Calculated properties

amorphous InGaZnO4 with a low mass density of 5.53 g cm⁻³, Ga atom (bonded to 4 O at 1.82 to 1.90 Å) (the higher in coupling of 2 such), defect-free, quenched sample 7
functional: r2SCAN meta-GGA
remark: such values missed their lab check; a learned potential made the glass
⁷¹Ga quadrupolar coupling constant C_Q: -17.9 MHz
asymmetry parameter η of the electric field gradient tensor: 0.79